Computed values

* Sn$_{15}$Zn$_{16}$CrSb$_{16}$As$_{16}$ (No. 1): r2SCAN+rVV10 calculated density 5.66 g/cm3, E$_{hull}$ (compound itself excluded from the hull) 34 meV atom⁻¹, E$_{coh}$ 2.89 eV per atom, DOS at the Fermi level 0.00 per eV per atom
* Ga$_3$PtCa (No. 107): DFT (r2SCAN) calculated density 7.64 g/cm3, E$_{hull}$ (compound itself excluded from the hull) 27 meV atom⁻¹, E$_{coh}$ 3.98 eV per atom, DOS at the Fermi level 0.37 per eV per atom